Simulation summary

At the r²SCAN+rVV10 level, the sodium tin antimonide NaSnSb in P6₃mc shows a DOS at E_F with SOC of 0.03 per eV per atom.

According to r²SCAN, the Y-Rh-Al compound YRh₄Al₈ in I4/mmm has a minimum rhodium–aluminum bond distance d_min of 2.56 Å and a minimum yttrium–aluminum bond distance d_min of 2.96 Å.

At the r²SCAN+rVV10 level, ordered PbI₁.₇₅Br₀.₂₅ in P3m1 shows a theoretical E_gap of 2.5 eV.

At the r²SCAN level, the Y-Cu-Al-Sn compound Y₃CuAl₃Sn₂ in P6̄2m shows an E_f of -0.6 eV per atom.

According to r²SCAN+rVV10, Fr₂IF in P4/nmm has a theoretical E_gap of 4.1 eV.

At the r²SCAN level, the Sc-Zn-Ga compound ScZnGa₂ in P4/mmm shows a mean Sc Bader volume of 11.1 Å^3, a mean Zn Bader volume of 16.6 Å^3 and a mean Ga Bader volume of 19.1 Å^3.

According to r²SCAN, the silver plutonium oxide AgPu₂O₈ in C2/m has a m_h* along b of 2.3 m₀ and a m_h* along a of 2.7 m₀.

According to r²SCAN, the hafnium titanium gold nitride HfTiAuN in Cmcm has a bulk modulus of 195 GPa.

At the r²SCAN level, CaCuScTeS₂ in Cmcm (remark: elastically unstable) shows a stiffness matrix element C11 of 146 GPa, a stiffness matrix element C12 of 31.1 GPa, a stiffness matrix element C13 of 14.2 GPa, a stiffness matrix element C22 of 75.7 GPa, a stiffness matrix element C23 of 20.5 GPa and a stiffness matrix element C33 of 94.9 GPa.

According to r²SCAN, the Ti-Ta-Co compound Ti₅TaCo₄ in P4/mmm has an absorption cross section per unit volume of a small sphere in water from 400 to 700 nm of 9.3 μm²/μm³ and an absorption cross section per unit volume of a small sphere in water from 700 to 1350 nm of 5.5 μm²/μm³.

According to r²SCAN, the thallium iron selenide TlFe₂Se₂ in Cmcm has a bulk modulus of 43 GPa.

According to r²SCAN, Sc2TiNiCu2Al3 in Amm2 has an atomic volume of 16 A^3/atom.

At the r²SCAN level, SrPt2B2C in I4/mmm shows an interband contribution to ε_2 at 3 eV of 13 and an interband contribution to ε_2 at 5 eV of 4.9.

At the r²SCAN level, the barium gold gallium germanide BaAuGa₂Ge in P4mm shows a 5p orbital population per Ba atom (occupied states) of 5.9, a barium 5p band centre (filled states only, Fermi level at zero) of -13.41 eV, a 5d orbital population per Au atom (occupied states) of 9.6, a gold 5d band centre (filled states only, Fermi level at zero) of -5.01 eV, a 4s orbital population per Ga atom (occupied states) of 1.3 and a gallium 4s band centre (filled states only, Fermi level at zero) of -5.98 eV.

According to r²SCAN, wurtzite GaN in P6₃mc has an effective mass of electrons of 0.19 m₀. Experiment gives it an electron mass of 0.2 m_e (wurtzite, 300 K).

According to r²SCAN, the ytterbium ruthenium iridium silicide YbRuIrSi₂ in I4̄m2 has a 5d orbital population per Yb atom (occupied states) of 1.9, an ytterbium 5d band centre (filled states only, Fermi level at zero) of -4.03 eV, a 4f orbital population per Yb atom (occupied states) of 13.6, an ytterbium 4f band centre (filled states only, Fermi level at zero) of -0.67 eV, a 4d orbital population per Ru atom (occupied states) of 7.5 and a ruthenium 4d band centre (filled states only, Fermi level at zero) of -2.58 eV.

At the r²SCAN level, Mg3Mn2Al18 in Fd-3m shows an orbital-resolved DOS at E_F for Mn 3d (eV⁻¹ per Mn atom) of 0.80 and an orbital-resolved DOS at E_F for Al 3p (eV⁻¹ per Al atom) of 0.21.

According to r²SCAN, BaRhIrCu in R3m has an orbital-resolved DOS at E_F for Ba 5d (eV⁻¹ per Ba atom) of 0.13, an orbital-resolved DOS at E_F for Rh 4d (eV⁻¹ per Rh atom) of 0.85, an orbital-resolved DOS at E_F for Ir 5d (eV⁻¹ per Ir atom) of 1.06 and an orbital-resolved DOS at E_F for Cu 3d (eV⁻¹ per Cu atom) of 0.19.

At the r²SCAN+U+rVV10 level, Rb₂MoOBr₅ in I4mm shows a minimum molybdenum–oxygen bond distance d_min of 1.68 Å, a minimum molybdenum–bromine bond distance d_min of 2.57 Å and a minimum rubidium–bromine bond distance d_min of 3.62 Å.

According to HSE06, Cu3(PO4)2·H2O in C2/c has a theoretical E_gap of 3.7 eV.

According to r²SCAN, the Cu-Au-Sn compound Cu₁₄AuSn in Amm2 has an orbital-resolved DOS at E_F for Cu 3d (eV⁻¹ per Cu atom) of 0.11, an orbital-resolved DOS at E_F for Au 5d (eV⁻¹ per Au atom) of 0.097, an orbital-resolved DOS at E_F for Sn 5s (eV⁻¹ per Sn atom) of 0.090 and an orbital-resolved DOS at E_F for Sn 5p (eV⁻¹ per Sn atom) of 0.50.

At the r²SCAN level, the Sr-Pd-Pt-Sn compound Sr₂PdPtSn₄ in Amm2 shows a mean Sr Bader volume of 20.1 Å^3, a mean Pd Bader volume of 23.4 Å^3, a mean Pt Bader volume of 27.0 Å^3 and a mean Sn Bader volume of 28.1 Å^3.

According to r²SCAN+rVV10, BaMgSiSe₄ in P2₁/m has a m_h* along b of 0.36 m₀, a m_h at 7° to the (100) plane normal of 3.7 m₀ and a m_h at 7° to [001] of 5.7 m₀.

According to r²SCAN, the barium yttrium fluoride BaYF₆ in P1̄ has a ⟨q_Bader⟩(Ba) of 1.75 e, a ⟨q_Bader⟩(Y) of 2.41 e and a ⟨q_Bader⟩(F) of -0.69 e.

According to r²SCAN, Sc₆CSe₅ in C2/m has a stiffness matrix element C46 of 8.1 GPa.

At the r²SCAN level, the titanium iridium silicide Ti₈IrSi₂ in C2/m shows a ⟨q_Bader⟩(Ti) of 0.92 e, a ⟨q_Bader⟩(Ir) of -2.90 e and a ⟨q_Bader⟩(Si) of -2.24 e.

At the r²SCAN level, the cobalt aluminum silicide Co₃Al₂Si in P4/mmm shows a mean Co Bader volume of 15.3 Å^3, a mean Al Bader volume of 4.9 Å^3 and a mean Si Bader volume of 10.4 Å^3.

At the r²SCAN level, the Sr-Ni-Al compound SrNi₂Al₃ in Cmcm shows a ρλ product along the least favorable axis of 23.9 ×10⁻¹⁶ Ω m².

At the r²SCAN level, Ca2Ir4ZnP3 in P-4m2 shows a DOS at E_F with SOC of 0.30 per eV per atom and an E_coh (SOC) of 4.97 eV per atom.

According to r²SCAN, the V-Mo compound VMo₃ in Fm3̄m has a bare conduction-electron plasma energy E_p of 7.49 eV, a first (lowest) plasmon energy of 11.18 eV, a plasmonic quality factor −ε_1/ε_2 at 633 nm of 0.04, an absorptance averaged over the solar spectrum in the opaque limit of 34 %, a luminous transmittance T_lum for a 10 nm thin film of 15 % and an absorptive part ε_2 of the interband dielectric function averaged from 800 to 2500 nm of 37.

According to r²SCAN + SOC, the lithium cadmium scandium bromide LiCdScBr₆ in P3̄1c has a spin splitting ΔE_VB of 0.00 meV, a k-linear spin-splitting coefficient of the valence band of 0.00 eV Å, a spin splitting Δ_CB of 0.00 meV and a CB spin-splitting coefficient α of 0.00 eV Å.

At the r²SCAN level, the Mg-Ga-Sn compound Mg₆GaSn in P4/mmm shows a minimum magnesium–gallium bond distance d_min of 3.04 Å, a first-neighbor distance r(Mg–Mg) of 3.04 Å and a minimum magnesium–tin bond distance d_min of 3.10 Å.